{"compound": "AgCd3PdP3O12", "space_group": "C2/c", "method": "r2SCAN+rVV10", "incompressibility [GPa]": 99}
{"compound": "Ta2TbSmNd4N8", "space_group": "C2/m", "method": "r2SCAN meta-GGA", "incompressibility [GPa]": 187}
{"compound": "Th2CsAs3", "space_group": "P63/mmc", "method": "r2SCAN+rVV10", "incompressibility [GPa]": 51}
{"compound": "LaRbSe2", "space_group": "R-3m", "method": "r2SCAN+rVV10", "incompressibility [GPa]": 36}
{"compound": "ReMo11Al8N24", "space_group": "Pmm2", "method": "r2SCAN meta-GGA", "incompressibility [GPa]": 286}
{"compound": "InMnRu2", "space_group": "Fm-3m", "method": "r2SCAN meta-GGA", "incompressibility [GPa]": 188}
{"compound": "YSr2S3", "space_group": "I4/mmm", "method": "r2SCAN+rVV10", "incompressibility [GPa]": 68}
{"compound": "Ga6Ag5O12", "space_group": "P21/m", "method": "r2SCAN meta-GGA", "incompressibility [GPa]": 140}
{"compound": "Ga2V2Ti4Ge4C3", "space_group": "Cmc21", "method": "r2SCAN meta-GGA", "incompressibility [GPa]": 150}
{"compound": "NiGeTeO6", "space_group": "P-31c", "method": "r2SCAN+U", "incompressibility [GPa]": 160}
{"compound": "BeBaTe2", "space_group": "I4/mcm", "method": "r2SCAN+rVV10", "incompressibility [GPa]": 43}
{"compound": "RhCoGe2", "space_group": "Pmn21", "method": "r2SCAN meta-GGA", "incompressibility [GPa]": 161}
{"compound": "TiCu2Cs2GeO6", "space_group": "Cm", "method": "r2SCAN+rVV10", "incompressibility [GPa]": 29}
{"compound": "SnZrNa2Te4", "space_group": "P2/c", "method": "r2SCAN+rVV10", "incompressibility [GPa]": 33}
{"compound": "TiCoNaO4", "space_group": "P-1", "method": "r2SCAN meta-GGA", "incompressibility [GPa]": 89}
{"compound": "Bi3LuO6", "space_group": "P1", "method": "r2SCAN+U", "incompressibility [GPa]": 54}
{"compound": "TiGa2Li2GeO8", "space_group": "P212121", "method": "r2SCAN meta-GGA", "incompressibility [GPa]": 147}
{"compound": "RhTc2O6", "space_group": "P-31m", "method": "r2SCAN meta-GGA", "incompressibility [GPa]": 251}
{"compound": "CaF2", "space_group": "P-62m", "expt.": "CaF2 (fluorite, Fm-3m): bulk modulus 86 GPa (equation of state)", "method": "r2SCAN+rVV10", "incompressibility [GPa]": 103}
{"compound": "ordered Cd0.75Zn0.25Te", "space_group": "P-43m", "method": "r2SCAN+rVV10", "incompressibility [GPa]": 45}
{"compound": "ZnCuS2", "space_group": "I-42d", "method": "r2SCAN meta-GGA", "incompressibility [GPa]": 83}
{"compound": "Al2ZnTe4", "space_group": "I-4", "method": "r2SCAN+rVV10", "incompressibility [GPa]": 37}
{"compound": "CoGa3B4O12", "space_group": "R32", "method": "r2SCAN meta-GGA", "incompressibility [GPa]": 221}
{"compound": "Sc3Mo8N16", "space_group": "P2/m", "method": "r2SCAN meta-GGA", "incompressibility [GPa]": 258}